First-principles data

formula & space group & system & method & result & expt. \\
\hline
rhombohedral Mg4TeSe3 & R3m & - & r2SCAN+rVV10 & κ_L along a at 300 K (BTE, r2SCAN) 13.59 W m-1 K-1; b-axis κ_l at T = 300 K obtained by solving the BTE with the r²SCAN functional 13.59 W m-1 K-1; κ_ph ∥ c (300 K, BTE, r2SCAN) 8.36 W m-1 K-1; MFP below which phonons contribute 50% of κ_lat at 300 K (r²SCAN, BTE) 66.1 nm; isotropic average of the lattice thermal conductivity tensor at 300 K without isotopic disorder (phonon Boltzmann equation, r2SCAN meta-GGA) 12.69 W m-1 K-1; four-phonon contribution to the total scattering rate of heat-carrying phonons at 300 K (BTE, r2SCAN) 16.0 % & - \\
hexagonal AgZn5 & P-62m & - & r2SCAN+rVV10 & enthalpy of formation 0.0 eV atom⁻¹ & - \\
Pt2Mo-type MoNi2 & - & - & G₀W₀@r2SCAN & inelastic lifetime τ of 2 eV electrons in the G0W0 approximation 5.9 fs; G0W0 electron inelastic scattering length at 2 eV 3.0 nm; G0W0 electron inelastic scattering length at 5 eV 1.7 nm; hot-hole lifetime at 2 eV (G0W0) 4.5 fs; hole IMFP at 2 eV (G0W0) 1.0 nm & - \\
trigonal RbK2GdV2O8 & P-3m1 & - & r2SCAN+U & theoretical density 3.86 g/cm3; ΔE vs. competing phases 1 meV per atom & - \\
trigonal divanadium carbide (V2C) & P-3m1 & - & phonons alone in r2SCAN, at 300 K & electron λ_mfp (300 K, r2SCAN) 10.5 nm & - \\
Ag2CdGeTe4 & I-4 & - & phonons at Γ and the response to a field (r2SCAN+rVV10) & zero-frequency dielectric constant ε(0) given to AMSET 13.9; effective polar optical phonon energy 16 meV & - \\
SrLaIr & P21/m & - & r2SCAN & theoretical density 7.21 g/cm3; ΔE vs. competing phases 23 meV per atom; cohesion energy 4.79 eV atom⁻¹; density of states at the Fermi level 0.43 per eV per atom & - \\
trigonal Hf2Pt3Zn & P-3m1 & - & r2SCAN & enthalpy of formation -1.0 eV atom⁻¹ & - \\
monoclinic Ba2GeAs2 & P21/c & - & GLLB-SC & calculated offset of the lowest direct bandgap above the fundamental bandgap with the GLLB-SC functional 0.26 eV & - \\
tetragonal lithium hydroxide (LiOH) & P4/nmm & - & r2SCAN & theoretical density 1.51 g/cm3; ΔE vs. competing phases -74 meV per atom; cohesion energy 3.89 eV atom⁻¹ & density 1.46 g/cm³ (293 K), cohesive energy 263.68 kcal/mol (single crystal, 0 K) \\
tetragonal Cu3SbTe4 & I-42m & - & HSE06 & calculated band gap E_g 0.0 eV & - \\
orthorhombic Re3Fe13 & Amm2 & - & r2SCAN & total magnetic moment per atom 2.0 μB/atom & - \\
monoclinic BiScSe3 & P21/m & - & r2SCAN+rVV10 & K_0 38 GPa & - \\
antiperovskite Fe3RhN & Pm-3m & wavelength: 5000, thickness: 10 & r2SCAN & lowest principal plasma energy 3.29 eV; second-largest principal plasma energy ħω_p as a fraction of the largest 1; power reflection coefficient at 5000 nm 86 %; quasi-static Q_LSPR (−ε_1/ε_2) at 5000 nm 0.67; lightness L* 76; a* value -2 & - \\
(116)-oriented tetragonal Sr4CdTl3 surface & I4/mmm & - & PBEsol & E_vac − E_F 3.0 eV & - \\
orthorhombic CuRuO4 & Pnc2 & - & r2SCAN & second-largest principal plasma energy ħω_p as a fraction of the largest 0.67; total solar absorptance of a smooth, flat surface 43 %; daylight transmittance at a film thickness of 10 nm 41 %; quasi-static Q_LSPR (−ε_1/ε_2) at 633 nm 0.54; power reflection coefficient at 633 nm 60 %; polarization contrast in reflectance at 633 nm 9 points & - \\
PdAg2S & Cmcm & - & r2SCAN & volume 17 Å³/atom & - \\
tetragonal ReAlGe & I4mm & - & r2SCAN+rVV10 & calculated direct gap E_g^dir 0.80 eV & - \\
tetragonal NiGa5 & I4/mcm & - & r2SCAN & total magnetic moment per atom 0.0 μB/atom & - \\
rhombohedral CaSn2As2 & R-3m & - & r2SCAN+rVV10 & enthalpy of formation -0.6 eV atom⁻¹ & - \\
rhombohedral Na4ZnP2 & R-3m & - & HSE06 & calculated band gap E_g 1.6 eV & - \\
rhombohedral tin sesquioxide (Sn2O3) & R-3 & - & vdW-DF3-opt2 & theoretical density 5.51 g/cm3; ΔE vs. competing phases 47 meV per atom & - \\
hexagonal In4Se3S & P63mc & - & strained cells' stresses (r2SCAN+rVV10) & P-wave modulus M as provided to AMSET 50 GPa & - \\
orthorhombic AgCdVO4 & Pnma & - & the Bethe-Salpeter equation (on r2SCAN's bands) & BSE-calculated electron–hole binding energy of the lowest-lying spin-singlet exciton 0.553 eV; singlet–triplet energy gap ΔE_ST 152.3 meV; oscillator strength of the first bright exciton along its strongest polarization direction 2.2 per nm³; first bright exciton's total oscillator strength 0.74 per nm³; offset above S_1 of the lowest singlet exciton that is not optically dark 0.000 meV; splitting between the lowest singlet and the lowest bright exciton 13 meV & - \\